Computed values

Calculations on the (110) face of ZrSc3 (P4/mmm) (11.3 Å thick layer) with HSEsol yield a density of states within about 0.2 eV of the Fermi energy of 1.106 states/eV per atom.